W occupying Al sites at a symmetric tilt boundary in CsCl-type RuAl (Σ = 5, boundary plane (210), tilt axis [001]), 0.84 solutes per nm² of boundary
functional: GGA-PBEsol
remark: not checked against measurements; the solute's site lies off the boundary plane
minimum E_seg with respect to an equivalent bulk RuAl site (negative if bound): 0.07 eV